Simulation summary

| Formula | Case | Method | Remark | Result |
|---|---|---|---|---|
| inward hopping of Si at the Pt (111) facet | starting at the energetically preferred surface site and ending at the preferred site in the first 2.15 Å below the surface, 2.1 Si atoms/nm² | RPBE + harmonic transition-state theory on rescaled rev-vdW-DF2 geometries and vibrations | not checked against measurements; a lower route may have been missed; the saddle leads to a state with a displaced host atom | decadic logarithm of the 200 °C rate coefficient in s⁻¹ 5.9; decadic logarithm of the 300 °C rate coefficient in s⁻¹ 7.1; decadic logarithm of the 400 °C rate coefficient in s⁻¹ 7.9 |
| H diffusion into the Si-terminated hexagonal MoSi$_{2}$(10-11) surface | most weakly bound H of a 9.8 atoms/nm² adlayer (7 per cell), others left on the surface, from its most stable site ≤2.15 Å deep to the most stable one 2.15–4.3 Å deep, no tunneling | rev-vdW-DF2 + harmonic transition-state theory | not checked against measurements | decadic logarithm of the 200 °C rate coefficient in s⁻¹ 6.9; decadic logarithm of the 300 °C rate coefficient in s⁻¹ 8.0; decadic logarithm of the 400 °C rate coefficient in s⁻¹ 8.8 |
| inward hopping of C at the Mo (111) facet | 1.9 C atoms/nm², from the lowest-energy site within 2.15 Å below the surface to the lowest-energy site at a depth of 2.15–4.3 Å | RPBE + harmonic transition-state theory on rescaled rev-vdW-DF2 geometries and vibrations | the same calculation in rev-vdW-DF2 missed its lab check | decadic logarithm of the 200 °C rate coefficient in s⁻¹ -4.5; decadic logarithm of the 300 °C rate coefficient in s⁻¹ -1.4; decadic logarithm of the 400 °C rate coefficient in s⁻¹ 0.7 |
| inward diffusion of F at the Si-terminated C49-TiSi2(021) surface | axes a < c < b, 1.2 F atoms/nm², from its most stable site up to 2.37 Å deep to that 2.37 to 4.73 Å deep | rev-vdW-DF2 + harmonic transition-state theory | not checked against measurements; the real surface would probably be partly covered by its own adatoms; a host atom moved far off its site; metastable, as a structure with a displaced host atom lies lower; a lower route may have been missed | decadic logarithm of the 200 °C rate coefficient in s⁻¹ 1.1; decadic logarithm of the 300 °C rate coefficient in s⁻¹ 3.1; decadic logarithm of the 400 °C rate coefficient in s⁻¹ 4.5 |
| outward migration of N at the γ-TiAl(110) surface with Al termination | indices of the four-atom cell, 1.5 N atoms/nm², from its most stable site 2.15 to 5 Å deep to that up to 2.15 Å deep | r2SCAN+rVV10 + harmonic transition-state theory on rescaled rev-vdW-DF2 geometries and vibrations | not checked against measurements; the slab may have a lower magnetic state | decadic logarithm of the 200 °C rate coefficient in s⁻¹ -11.9; decadic logarithm of the 300 °C rate coefficient in s⁻¹ -7.6; decadic logarithm of the 400 °C rate coefficient in s⁻¹ -4.5 |
| amorphous Na2Si2O5 | reaction Na-O + NH3 → Na-NH2 + H-O of one molecule with one Na-O bond, at one 2.28 Å bond picked as typical, with the attacked Na bonded to 5 O, and the leaving O to 1 Si and 3 Na at angles of 86°, 99° and 134° to the bond | transition-state theory on r2SCAN+rVV10 | not checked against measurements; a learned potential made the glass; other bonds change too; may be several orders of magnitude too high; the search is unsure in glasses with a metal; includes the molecule's move from another atom, where it may react more easily; no tunnelling or back reaction | log10(k/s⁻¹) at 25 °C, with the molecule already next to the bond -12.6 |
| non-crystalline ZnSnO$_{3}$ | reaction Sn-O + H2O → Sn-OH + H-O of one molecule with one Sn-O bond, a single bond of length 2.02 Å selected for low TS energy, target Sn bound to 5 O, departing O bound to 1 Zn plus 2 Sn at 117° and 141° from the bond | transition-state theory on r2SCAN+rVV10 | not checked against measurements; a learned potential made the glass; other bonds change too; the search is unsure in glasses with a metal; includes the molecule's move from another atom, where it may react more easily; rough, as the saddle's unstable mode wasn't resolved; no tunnelling or back reaction | log10(k/s⁻¹) at 400 °C, with the molecule already next to the bond 9.8; log10(k/s⁻¹) at 900 °C, with the molecule already next to the bond 11.2 |
| non-crystalline AlN | reaction Al-N + H2S → Al-SH + H-N of one molecule with one Al-N bond, for one 1.84 Å bond chosen for a low-energy transition state, attacked Al bonded to 4 N, leaving N bonded to 4 Al at 87°, 119° and 125° to that bond | transition-state theory on r2SCAN+rVV10 | not checked against measurements; a learned potential made the glass; other bonds change too; the search is unsure in glasses with a metal; the attacked bond doesn't fully break; no tunnelling or back reaction | log10(k/s⁻¹) at 400 °C, with the molecule already next to the bond 8.5; log10 per-bond rate (s⁻¹, equilibrated with 1 bar of gas, 400 °C) -11.2; log10(k/s⁻¹) at 900 °C, with the molecule already next to the bond 10.5; log10 per-bond rate (s⁻¹, equilibrated with 1 bar of gas, 900 °C) -4.6 |